Cu2NiPd(11-20) surface in #166, film thickness 7.8 Å / EAM (force field) / surface energy σ: 1.7 J m⁻²
Bi2F2OS(110) surface in #26, film thickness 10.3 Å / DFT (PBEsol) / surface energy σ: 0.4 J m⁻²